First-principles data

SCAN gives rhombohedral bismuth manganese iron oxide Bi2MnFeO6 (#146) (remark: doubtful: it includes the strain energy of another functional's geometry) a formation energy from the elements of -1.5 eV per atom.

r²SCAN+D3(BJ)-ATM gives VHfS4 (P2/m) (remark: doubtful: it includes the strain energy of another functional's geometry) a formation energy from the elements of -1.4 eV per atom.